DFT results

With PET-OMat-S+D3(BJ) (machine-learned potential), we obtain for Al2InGaTe2SeS [Cm] a bulk modulus of 27 GPa.

With r²SCAN, we obtain for GeSi4C5 [Imm2] a bulk modulus of 219 GPa.

Calculations on La2Pd2GeAs [P-6m2] (at 1 GPa) with BEEF-vdW yield a volume of 23.0 Å³ per atom.

Calculations on LaIrP [I41md] with PET-OMat-S (machine-learned potential) yield an energy of formation of -1.19 eV per atom.

With MVS, we obtain for LiYPdGe [F-43m] a mean electron mass of 0.39 electron masses.

Calculations on RbAgSe [P4/nmm] with TASK yield a mean electron mass of 0.30 electron masses.

Calculations on Sc2GeS [R-3m] with PET-OMAD-S (machine-learned potential) (remark: without LO-TO splitting) yield a top optical phonon of 307 cm⁻¹.

With r²SCAN, we obtain for MgSiO3 [R32] (at 6 GPa) a change in volume of -2.460 %.